According to PET-OMAD-S (machine-learned potential), a (11-20) slab of Sn2Si3C4Ge in P3m1 (3.4 Å film) has a surface energy σ of 1.10 J/m². At the r2SCAN level, Pb at the Sc position (Pb_{Sc}) in ScIn2AlO6 in R3 (1 in 4) (remark: doubtful: it includes the strain energy of another functional's geometry) shows a ΔE_sub of 7.94 eV. According to SevenNet-0 (machine-learned potential), a (0001) slab of CrSn2 in P6422 (7.4 Å film) has a surface energy σ of 0.38 J/m². According to PBEsol, a (010) slab of Zn5S4Se in Cm (5.7 Å film) has a mean nearest-neighbor separation of 2.281 Å, a film thickness t from the outermost nuclear positions of 4.311 Å and a shortest nearest-neighbor distance of 2.244 Å.